Calculated properties

Formula & Theory & Remark & Result \\
\hline
single Mn atom on freestanding pristine monolayer 1T-ZrS$_{2}$ & r2SCAN+rVV10 & not checked against measurements & energy barrier for passing through the monolayer from the landing site 2.89 eV \\
one Pd atom on free-standing single-layer trigonal-prismatic (1H) MoS$_{2}$ with one top-face S vacancy, at 4% biaxial tensile strain & HSE06+rVV10 on r2SCAN+rVV10 geometries & not checked against measurements; from below, a trap on the path costs more to leave & penetration barrier from above, relative to the landing site 3.08 eV; penetration barrier from below, relative to the landing site 1.04 eV \\